Relaxed structures from a DFT study of F on O's site next to Ga on Al's site in Al2O3 (R-3c)

They can include metastable forms, forms that only their symmetry keeps from distorting, and reference structures, such as a clean host or a free molecule. Many lattices were held, and may come from another functional. Learned potentials proposed many of the starting structures, and made any amorphous part.

A supercell with the defect (75 Al, 1 F, 1 Ga and 113 O atoms, net moment 1 μB), relaxed in HSE06:
190
Lattice="4.7596 10.9917 -4.3321 7.1393 -9.6178 -4.3321 -11.8989 -1.374 -4.3321" pbc="T T T"
O 0.844 1.402 -11.802
Al -0.011 -0.012 -11.045
Al 0.008 -2.75 -10.59
Al -2.391 1.371 -10.575
Al 2.369 1.384 -10.619
F -3.409 -7.896 -9.841
O -3.102 -5.353 -9.769
O -0.92 -4.12 -9.751
O -3.109 -2.847 -9.754
O -0.919 4.114 -9.752
O 1.654 -2.859 -9.742
O -0.731 -1.268 -9.744
O 4.037 -1.271 -9.735
O -3.305 -0.006 -9.747
O 1.454 0 -9.731
O 6.221 0.001 -9.747
O -0.758 1.255 -9.71
O 4.028 1.25 -9.738
O -3.114 2.859 -9.739
O 1.654 2.868 -9.727
O -3.103 5.374 -9.747
Al -4.76 -5.5 -8.919
Al 0.007 -5.493 -8.897
Al -2.376 -1.374 -8.902
Al 2.38 -1.368 -8.902
Al 7.139 -1.366 -8.909
Al -4.761 2.737 -8.901
Al 0.003 2.742 -8.901
Al 4.752 2.744 -8.909
Al -2.369 6.862 -8.905
Al -2.373 -4.121 -8.429
Al 2.379 -4.115 -8.421
Al -4.749 -0.006 -8.433
Al 0.003 0.003 -8.413
Al 4.753 0.002 -8.422
Al 9.518 0.006 -8.429
Al -2.38 4.116 -8.419
Al 2.379 4.117 -8.421
Al -4.767 8.189 -8.414
Al -4.817 -8.27 -8.329
O -6.45 -8.354 -7.563
O -4.026 -6.773 -7.6
O 0.737 -6.748 -7.579
O -6.215 -5.501 -7.581
O -1.455 -5.491 -7.582
O 3.297 -5.49 -7.578
O -4.025 -4.245 -7.593
O 0.73 -4.23 -7.58
O 5.483 -4.228 -7.585
O -6.396 -2.646 -7.585
O -1.648 -2.638 -7.586
O 3.108 -2.633 -7.577
O 7.865 -2.624 -7.59
O -3.83 -1.38 -7.586
O 0.922 -1.372 -7.572
O 5.68 -1.37 -7.581
O 10.441 -1.364 -7.588
O -6.389 -0.121 -7.608
O -1.65 -0.116 -7.573
O 3.108 -0.112 -7.567
O 7.868 -0.107 -7.588
O -4.024 1.482 -7.586
O 0.728 1.487 -7.568
O 5.484 1.484 -7.579
O 10.243 1.49 -7.581
O -6.215 2.746 -7.583
O -1.457 2.75 -7.573
O 3.301 2.747 -7.572
O 8.054 2.744 -7.582
O -4.031 4.007 -7.578
O 0.728 4.011 -7.577
O 5.486 4.007 -7.579
O -6.413 5.599 -7.575
O -1.647 5.603 -7.585
O 3.104 5.609 -7.582
O -3.83 6.848 -7.575
O 0.924 6.871 -7.589
O -6.417 8.115 -7.568
O -1.644 8.127 -7.581
O -1.585 -8.322 -7.493
O -4.031 9.67 -7.549
Al -7.151 -6.862 -6.726
Al -2.366 -6.868 -6.726
Al 2.38 -6.872 -6.739
Al -4.738 -2.761 -6.742
Al 0 -2.747 -6.74
Al 4.757 -2.741 -6.742
Al 9.512 -2.701 -6.744
Al -7.1 1.357 -6.732
Al -2.378 1.372 -6.742
Al 2.379 1.374 -6.73
Al 7.134 1.372 -6.744
Al -4.762 5.489 -6.733
Al 0.002 5.499 -6.748
Al 4.754 5.493 -6.748
Al -2.376 9.612 -6.729
Al 2.38 -9.617 -6.26
Al -4.759 -5.502 -6.262
Al 0.004 -5.495 -6.252
Al 4.729 -5.479 -6.253
Al -7.094 -1.414 -6.276
Al -2.377 -1.375 -6.259
Al 2.378 -1.371 -6.252
Al 7.134 -1.37 -6.263
Al 4.761 2.747 -6.26
Al -4.746 2.757 -6.256
Al -0.003 2.75 -6.258
Al -9.438 2.87 -6.345
Al 7.138 6.841 -6.256
Al -2.38 6.869 -6.257
Al 2.381 6.877 -6.267
O 4.037 -9.721 -5.419
O 1.649 -8.132 -5.415
O 6.461 -8.093 -5.394
O 3.836 -6.872 -5.415
O -0.915 -6.849 -5.388
O -3.11 -5.608 -5.423
O 1.655 -5.607 -5.413
O 6.368 -5.599 -5.415
O -5.481 -4.019 -5.42
O -0.727 -4.009 -5.417
O 4.021 -4.001 -5.414
O -8.051 -2.765 -5.416
O -3.289 -2.757 -5.424
O 1.457 -2.749 -5.417
O 6.216 -2.749 -5.42
O -10.309 -1.692 -5.434
O -5.454 -1.504 -5.422
O -0.732 -1.485 -5.418
O 4.031 -1.482 -5.409
O -7.662 0.09 -5.428
O -3.103 0.111 -5.414
O 1.652 0.118 -5.399
O 6.411 0.108 -5.425
O -5.639 1.403 -5.407
O -0.916 1.375 -5.404
O 3.834 1.381 -5.403
O -7.869 2.638 -5.415
O -3.099 2.639 -5.419
O 1.648 2.636 -5.409
O 6.412 2.633 -5.42
O -5.485 4.238 -5.413
O -0.732 4.238 -5.418
O 4.025 4.232 -5.416
O -3.302 5.496 -5.414
O 1.456 5.507 -5.432
O 6.213 5.476 -5.417
O -0.728 6.762 -5.419
O 4.031 6.756 -5.423
O 6.415 8.279 -5.404
O 1.648 8.359 -5.42
O 3.826 9.616 -5.42
Ga -9.442 -0.117 -4.702
Al 4.752 -8.243 -4.568
Al -2.378 -4.128 -4.578
Al 2.373 -4.121 -4.571
Al -4.759 0.001 -4.577
Al 0.001 -0.007 -4.573
Al 4.764 0.005 -4.578
Al -2.384 4.128 -4.578
Al 2.367 4.129 -4.612
Al 4.758 8.239 -4.579
Al 2.372 -6.874 -4.09
Al -0.004 -2.752 -4.099
Al 4.761 -2.752 -4.094
Al -4.753 -2.747 -4.095
Al -7.13 1.374 -4.069
Al -2.388 1.37 -4.102
Al 2.386 1.38 -4.069
Al -0.009 5.516 -4.109
Al 4.774 5.497 -4.106
O 0.919 -4.129 -3.257
O -1.651 -2.858 -3.253
O 3.111 -2.872 -3.252
O -4.021 -1.262 -3.252
O 0.723 -1.267 -3.275
O -1.678 2.865 -3.262
O 0.92 4.148 -3.287
O 3.114 5.424 -3.276
O 3.104 -5.389 -3.246
O -6.2 -0.005 -3.239
O -1.45 0.014 -3.239
O 3.306 -0.001 -3.23
O -4.025 1.263 -3.246
O 0.741 1.296 -3.202
O 3.11 2.878 -3.222
Al -0.066 2.801 -2.457
Al -2.378 -1.374 -2.409
Al 2.373 -1.41 -2.413
Al -0.005 -0.003 -1.925
